Calculated properties

ScInTe3 in R3m by r²SCAN+rVV10 => density 5.83 g/cm³, energy above competing phases 71 meV/atom, cohesive energy 3.73 eV/atom